Computed values

Crystal, Symmetry, Theory, Voigt–Reuss–Hill shear modulus [GPa], VRH-averaged elastic modulus E [GPa], C11 [GPa], C12 [GPa], C13 [GPa], C33 [GPa]
CN₂NbZr₂, P3̄m1, SevenNet-0 (machine-learned potential), 100.8, 269.9, 404.7, 204.7, 225.3, 384.2
Hg₂SeTe, R3m, DFT (PBEsol), 13.78, 37.58, 68.76, 35.91, 31.99, 74.93